Simulation summary

| formula | space group | method | remark | net magnetic moment [μB/atom] |
|---|---|---|---|---|
| tetragonal EuICl | P4/nmm, tetragonal | r2SCAN+rVV10 | - | 2.3 |
| rhombohedral Zr-W-Co-Ga compound ZrWCo4Ga2 | R-3m, rhombohedral | r2SCAN meta-GGA | - | 0.5 |
| rhombohedral BiSbTeSe2 | R-3m, rhombohedral | r2SCAN+D4 | - | 0.0 |
| CoPt3O6 | Cmmm | HSE06 hybrid DFT | - | 0.0 |
| hexagonal Na3Ca2Ir3O12 (sodium calcium iridium oxide) | P-62m, hexagonal | DFT (PBE) | - | 0.1 |
| trigonal PaO2Cl | P-3m1, trigonal | r2SCAN+rVV10 | - | 0.0 |
| rhombohedral NaB2AsO6 | R-3, rhombohedral | r2SCAN meta-GGA | - | 0.0 |
| tetragonal ZrHgSnTe (zirconium mercury tin telluride) | P4/nmm, tetragonal | r2SCAN meta-GGA | - | 0.0 |
| cubic Ti6TlSb (titanium thallium antimonide) | Pm-3, cubic | r2SCAN meta-GGA | the magnetic order is undecided | 0.8 |
| monoclinic Ni2V4O13 (nickel vanadium oxide) | C2/m, monoclinic | r2SCAN+U | - | 0.0 |
| orthorhombic BaBiO2Cl | Cmcm, orthorhombic | r2SCAN+rVV10 | - | 0.0 |
| tetragonal CaSc2ZrN4 (calcium scandium zirconium nitride) | I4/mmm, tetragonal | r2SCAN meta-GGA | - | 0.0 |
| tetragonal Li2SrSnTe4 (lithium strontium tin telluride) | I-42m, tetragonal | r2SCAN+rVV10 | - | 0.0 |
| hexagonal Mn2PdTe3 (manganese palladium telluride) | P-6m2, hexagonal | r2SCAN+rVV10 | - | 0.0 |
| orthorhombic Li-Sm-Tl compound Li3SmTl4 | Pmma, orthorhombic | r2SCAN meta-GGA | 4f moments left out | 0.0 |
| monoclinic Li3FeNbO5 (lithium iron niobium oxide) | C2/c, monoclinic | r2SCAN+U | the magnetic order is undecided | 0.4 |
| ZnTe2O5 | Pbcn | r2SCAN meta-GGA | - | 0.0 |
| cubic Rb2MoO4 (rubidium molybdate) | Fd-3m, cubic | r2SCAN meta-GGA | - | 0.0 |
| Cu2CrO5 | I41/a | r2SCAN+U | - | 0.0 |
| tetragonal Ho-Au compound HoAu2 | I4/mmm, tetragonal | DFT (PBE) | 4f moments left out | 0.0 |
| rhombohedral NiFeF6 (nickel iron fluoride) | R32, rhombohedral | r2SCAN+U | the magnetic order is undecided | 0.1 |
| tetragonal AgBiOSe | P4/nmm, tetragonal | vdW-DF-cx | - | 0.0 |
| tetragonal PrSbTe | P4/nmm, tetragonal | r2SCAN+rVV10 | 4f moments left out | 0.0 |
| PdCl3 | C2/c | r2SCAN+rVV10 | - | 0.2 |